Computed values

| crystal | symmetry | system | method | remark | result | expt. |
|---|---|---|---|---|---|---|
| α-aluminium oxide | R-3c, #167 | Co dopant on an Al site (Co_Al), uncharged defects at 1E20/cm3, mean over crystal directions | r²SCAN + T-matrix and Boltzmann transport | this method missed its lab check | lattice thermal conductivity at 200 K 67.9 W/(m K); lattice thermal conductivity at 400 K 25.7 W/(m K); lattice thermal conductivity at 600 K 16.5 W/(m K) | - |
| c-boron nitride | - | interstitial O atom (Oᵢ), electrically neutral, 1x10^20 defects/cc | PBEsol (partly with r²SCAN force constants) + T-matrix and Boltzmann transport | the same calculation in r2SCAN missed its lab check; from a small supercell, whose images affect the defect strongly | lattice thermal conductivity at 200 K 710 W/(m K); lattice thermal conductivity at 400 K 355 W/(m K); lattice thermal conductivity at 600 K 289 W/(m K) | - |
| magnesium monoxide (MgO) | - | interstitial Zn atom (Znᵢ), +2 charge state, 1 × 10²⁰ defects per cm³, excluding phonon scattering by free carriers | HSE06 (partly with r²SCAN force constants) + T-matrix and Boltzmann transport | the same calculation in r2SCAN missed its lab check on dopants that give free carriers; the defect's scattering is probably a little low | lattice thermal conductivity at 200 K 41.5 W/(m K); lattice thermal conductivity at 400 K 25.4 W/(m K); lattice thermal conductivity at 600 K 18.0 W/(m K) | - |
| aluminium arsenide (AlAs) | - | interstitial H atom (Hᵢ), +1 charge state, 1 × 10²⁰ defects per cm³, excluding phonon scattering by free carriers | HSE06 (partly with r²SCAN force constants) + T-matrix and Boltzmann transport | the same calculation in r2SCAN missed its lab check on dopants that give free carriers; the defect's scattering is probably a little low; rough, as an atom is too loosely held to be harmonic | lattice thermal conductivity at 200 K 44.3 W/(m K); lattice thermal conductivity at 400 K 27.6 W/(m K); lattice thermal conductivity at 600 K 20.3 W/(m K) | - |
| gallium monophosphide (GaP) | - | interstitial H atom (Hᵢ), -1 charge state, 1 × 10²⁰ defects per cm³, excluding phonon scattering by free carriers | PBEsol (partly with r²SCAN force constants) + T-matrix and Boltzmann transport | the same calculation in r2SCAN missed its lab check on dopants that give free carriers; the defect's scattering is probably a little low; may not be converged in the phonon mesh | lattice thermal conductivity at 200 K 49.7 W/(m K); lattice thermal conductivity at 400 K 28.0 W/(m K); lattice thermal conductivity at 600 K 19.9 W/(m K) | - |
| carbon (C) | Fd-3m, #227 | Mo substitutional (Mo_C), defect charge -1, spin moment 1 μ_B, 1×10²⁰ defects per cm³, phonon-electron scattering not included | r²SCAN + T-matrix and Boltzmann transport | this method missed its lab check on dopants that give free carriers; leaves out scattering by the defect's spin or reorientation; rough, as its electronic state depends on the k-points; the force constants are rough | lattice thermal conductivity at 200 K 650 W/(m K); lattice thermal conductivity at 400 K 427 W/(m K); lattice thermal conductivity at 600 K 386 W/(m K) | - |
| 3C-carborundum | - | interstitial Ni atom (Niᵢ), electrically neutral, 1x10^20 defects/cc | HSE06 (partly with r²SCAN force constants) + T-matrix and Boltzmann transport | the same calculation in r2SCAN missed its lab check; may not be converged in the phonon mesh | lattice thermal conductivity at 200 K 335 W/(m K); lattice thermal conductivity at 400 K 194 W/(m K); lattice thermal conductivity at 600 K 138 W/(m K) | - |
| ZnInGaO4 | R3m | vacancy on O's site, ordered model, (3 Ga + 1 Zn)-coordinated O site, charge +2, no free-carrier scattering, 1e20 defects/cm³, averaged over directions | HSE06 (partly with r²SCAN force constants) + T-matrix and Boltzmann transport | the same calculation in r2SCAN missed its lab check on dopants that give free carriers; the defect's scattering is probably a little low; the change in the bonds probably reaches beyond the atoms calculated; the real, disordered material conducts heat much less well; a lower structure may have been missed; this charge state may not be the stable one | lattice thermal conductivity at 200 K 32.5 W/(m K); lattice thermal conductivity at 400 K 15.1 W/(m K); lattice thermal conductivity at 600 K 9.92 W/(m K) | - |
| aluminium nitride (AlN) | - | B dopant on a N site (B_N), orientationally averaged, 1×10²⁰ cm⁻³ defects in the +4 charge state, B displaced on relaxation into an interstitial–vacancy-like pair, without phonon–carrier scattering | HSE06 (partly with r²SCAN force constants) + T-matrix and Boltzmann transport | the same calculation in r2SCAN missed its lab check on dopants that give free carriers; the defect's scattering is probably a little low | lattice thermal conductivity at 200 K 184 W/(m K); lattice thermal conductivity at 400 K 93.9 W/(m K); lattice thermal conductivity at 600 K 68.3 W/(m K) | - |
| indium monoarsenide (InAs) | - | Se dopant on an As site (Se_As), +1 charge state, 1 × 10²⁰ defects per cm³, excluding phonon scattering by free carriers | HSE06 (partly with r²SCAN force constants) + T-matrix and Boltzmann transport | the same calculation in r2SCAN missed its lab check on dopants that give free carriers; the defect's scattering is probably a little low | lattice thermal conductivity at 200 K 36.6 W/(m K); lattice thermal conductivity at 400 K 17.1 W/(m K); lattice thermal conductivity at 600 K 10.7 W/(m K) | - |
| gallium mononitride (GaN) | - | Si dopant on a N site (Si_N), defect charge -1, conc. 1E20 cm-3, w/o free-carrier scattering, directional avg. | r²SCAN + T-matrix and Boltzmann transport | this method missed its lab check on dopants that give free carriers; the defect's scattering is probably a little low; the change in the bonds probably reaches beyond the atoms calculated | lattice thermal conductivity at 200 K 195 W/(m K); lattice thermal conductivity at 400 K 100 W/(m K); lattice thermal conductivity at 600 K 70.7 W/(m K) | - |
| diamond-cubic Ge | Fd-3m | - | HSE06 (partly with r²SCAN force constants) + Boltzmann transport (3- and 4-phonon and isotope scattering) | only informally compared with measurements | lattice thermal conductivity at 200 K 104 W/(m K); lattice thermal conductivity at 300 K 66.5 W/(m K); lattice thermal conductivity at 400 K 48.5 W/(m K); lattice thermal conductivity at 600 K 30.9 W/(m K) | thermal conductivity = 0.59 W/(cm K) (cubic) |
| indium monophosphide (InP) | - | C dopant on an In site (C_In), +1 charge state, 1 × 10²⁰ defects per cm³, excluding phonon scattering by free carriers | HSE06 (partly with r²SCAN force constants) + T-matrix and Boltzmann transport | the same calculation in r2SCAN missed its lab check on dopants that give free carriers; the defect's scattering is probably a little low | lattice thermal conductivity at 200 K 37.3 W/(m K); lattice thermal conductivity at 400 K 21.9 W/(m K); lattice thermal conductivity at 600 K 15.7 W/(m K) | - |
| rutile SnO2 | P42/mnm | C on O's site, charge +4, C relaxed off the site, like an interstitial beside a vacancy, no free-carrier scattering, 1e20 defects/cm³, averaged over directions | HSE06 (partly with r²SCAN force constants) + T-matrix and Boltzmann transport | the same calculation in r2SCAN missed its lab check on dopants that give free carriers; the defect's scattering is probably a little low; rough, as a distortion around the defect is nearly unstable | lattice thermal conductivity at 200 K 24.1 W/(m K); lattice thermal conductivity at 400 K 15.7 W/(m K); lattice thermal conductivity at 600 K 11.9 W/(m K) | - |
| bixbyite In2O3 | Ia-3 | Pd on In's site, S6-symmetric In site, charge +1, no free-carrier scattering, 1e20 defects/cm³ | PBEsol (partly with r²SCAN force constants) + T-matrix and Boltzmann transport | the same calculation in r2SCAN missed its lab check on dopants that give free carriers; the defect's scattering is probably a little low | lattice thermal conductivity at 200 K 20.2 W/(m K); lattice thermal conductivity at 400 K 8.86 W/(m K); lattice thermal conductivity at 600 K 5.93 W/(m K) | - |
| gallium monoarsenide (GaAs) | - | interstitial P atom (Pᵢ), +1 charge state, 1 × 10²⁰ defects per cm³, excluding phonon scattering by free carriers | PBEsol (partly with r²SCAN force constants) + T-matrix and Boltzmann transport | the same calculation in r2SCAN missed its lab check on dopants that give free carriers; the defect's scattering is probably a little low; from a small supercell, whose images affect the defect strongly | lattice thermal conductivity at 200 K 18.2 W/(m K); lattice thermal conductivity at 400 K 11.4 W/(m K); lattice thermal conductivity at 600 K 8.38 W/(m K) | - |
| alpha-Ga2O3 | R-3c | Zn on Ga's site, charge -1, no free-carrier scattering, 1e20 defects/cm³, averaged over directions | r²SCAN + T-matrix and Boltzmann transport | this method missed its lab check on dopants that give free carriers; the defect's scattering is probably a little low | lattice thermal conductivity at 200 K 26.9 W/(m K); lattice thermal conductivity at 400 K 11.5 W/(m K); lattice thermal conductivity at 600 K 7.43 W/(m K) | - |
| zinc-blende GeSi | F-43m, #216 | C dopant on a Ge site (C_Ge), ordered model, charge q = 0, n_def = 1×10²⁰ cm⁻³ | HSE06 (partly with r²SCAN force constants) + T-matrix and Boltzmann transport | the same calculation in r2SCAN missed its lab check; the real, disordered material conducts heat much less well | lattice thermal conductivity at 200 K 110 W/(m K); lattice thermal conductivity at 400 K 60.5 W/(m K); lattice thermal conductivity at 600 K 43.3 W/(m K) | - |
| cubic BAs | F-43m | interstitial P, charge -1, no free-carrier scattering, 1e20 defects/cm³ | PBEsol (partly with r²SCAN force constants) + T-matrix and Boltzmann transport | the same calculation in r2SCAN missed its lab check on dopants that give free carriers; from a small supercell, whose images affect the defect strongly | lattice thermal conductivity at 200 K 176 W/(m K); lattice thermal conductivity at 400 K 100 W/(m K); lattice thermal conductivity at 600 K 78.2 W/(m K) | - |
| zinc-blende boron monophosphide | F-43m, #216 | S dopant on a P site (S_P), +1 charge state, 1 × 10²⁰ defects per cm³, excluding phonon scattering by free carriers | PBEsol (partly with r²SCAN force constants) + T-matrix and Boltzmann transport | the same calculation in r2SCAN missed its lab check on dopants that give free carriers | lattice thermal conductivity at 200 K 907 W/(m K); lattice thermal conductivity at 400 K 319 W/(m K); lattice thermal conductivity at 600 K 192 W/(m K) | - |
| wurtzite InN | P63mc | Ga on In's site, neutral, 1e20 defects/cm³, averaged over directions | PBEsol (partly with r²SCAN force constants) + T-matrix and Boltzmann transport | the same calculation in r2SCAN missed its lab check; the host's gap nearly or wholly closes in this functional | lattice thermal conductivity at 200 K 112 W/(m K); lattice thermal conductivity at 400 K 54.1 W/(m K); lattice thermal conductivity at 600 K 35.6 W/(m K) | - |